First-principles data

Sc4FePd3Sb4(310) slab in P-43m by r2SCAN+rVV10 => surface energy 1.55 J/m2
Fe3Ga5O12 in Pm by HSE06 => calculated least direct gap 3.78 eV
GaHF4 in P-1 by r2SCAN+rVV10 => magnetic moment 0.00 μB/atom
VNi3P3 in C2/m by r2SCAN+rVV10 => magnetic moment 0.00 μB/atom
Mn3CoSi4 in R3 by r2SCAN => bulk modulus 186 GPa
W2Ge in P4/mmm by r2SCAN => volume 15.4 Å³/atom
NiAs-type AlP by r2SCAN+rVV10 => density 3.02 g/cm³, energy above competing phases 282 meV/atom, cohesive energy 4.09 eV/atom, states at Fermi level 0.10 per eV per atom [expt.: AlP (F-43m): density = 2.42 g/cm³; AlP (zincblende, F-43m): cohesive energy = 4.2 eV per atom]
CrMoO3 in R3c by r2SCAN+U => shear modulus 87 GPa, Young's modulus 231 GPa
ScCo2Tl in Pmma by PBEsol => formation energy -0.15 eV/atom
Ga6AlAs7 in I-4m2 by r2SCAN => volume 22.8 Å³/atom
Li4Mn3Sn2O9 in P6_3cm by HSE06 => calculated least direct gap 2.30 eV, density 4.83 g/cm³, energy above competing phases 40 meV/atom
BaSr3Ti2Tc2O12 in P4/mmm, (100) surface by r2SCAN (remark: may be polar) => surface energy 1.74 J/m2
Ba4CuN3 in P2/m by r2SCAN => largest atomic moment 0.23 μB, magnetisation 0.00 T, size of the spin polarisation at Fermi level 41 %, lead of parallel spins over the best other order -59 meV per magnetic atom
Ti5W3In2 in P6_3/mmc by r2SCAN => magnetic moment 0.00 μB/atom
Ni4Sb5Te9 in C2/m, no spin by r2SCAN+rVV10 => calculated band gap 0.00 eV
MnCrOF2 in P2/m by r2SCAN+U => largest atomic moment 4.19 μB, magnetisation 0.00 T, lead of parallel spins over the best other order -104 meV per magnetic atom
YMn2AlC in Cmcm by PBEsol => largest atomic moment 0.89 μB, magnetisation 0.00 T, size of the spin polarisation at Fermi level 0.00 %, lead of parallel spins over the best other order -21 meV per magnetic atom
BiAl3O6 in P-1 by r2SCAN+rVV10 => density 5.19 g/cm³, energy above competing phases 124 meV/atom, cohesive energy 5.84 eV/atom
Co2Ni in Cmcm by r2SCAN => magnetic moment 1.43 μB/atom
Rb2Ba2OTe2 in I4/mmm by HSE06 => calculated band gap 3.37 eV
FeTh2N4 in I4/mmm by PBEsol (remark: the magnetic order is undecided) => largest atomic moment 1.48 μB, magnetisation 0.28 T, size of the spin polarisation at Fermi level 18 %, lead of parallel spins over the best other order 0.0 meV per magnetic atom
V3PdSb3 in P1 by r2SCAN+rVV10 => largest atomic moment 2.01 μB, magnetisation 0.00 T, size of the spin polarisation at Fermi level 0.00 %
Mn2Ir3O8 in P4332 by r2SCAN+U => density 8.44 g/cm³, states at Fermi level 0.279 per eV per atom
Hf2TaWTc3Zn in P4mm by r2SCAN => shear modulus 108 GPa, Young's modulus 275 GPa
Rb4NaGeO3(NH)(NH2) in P-1 by r2SCAN => density 3.43 g/cm³, energy above competing phases 24 meV/atom, cohesive energy 3.40 eV/atom
BaBe2N2 in I4/mcm by r2SCAN => density 4.53 g/cm³, energy above competing phases -109 meV/atom, cohesive energy 4.99 eV/atom
Sb2As2Se3 in R-3m by r2SCAN+D4 => bulk modulus 36 GPa
Ag2MgO2 in Aem2 by r2SCAN => density 6.62 g/cm³, cohesive energy 3.87 eV/atom, states at Fermi level 0.07 per eV per atom
Tc5RuSb in P-1 by r2SCAN => formation energy 0.02 eV/atom
Al3OF7 in Cmcm by r2SCAN => shear modulus 62 GPa, Young's modulus 152 GPa
Rb3Y2(AsO4)3 in C2/c by a fit to the RPA's screening (on r2SCAN's bands) => inverse range of the screening 1.36 Å⁻¹
ZrNbAl in P2/m by r2SCAN => magnetic moment 0.00 μB/atom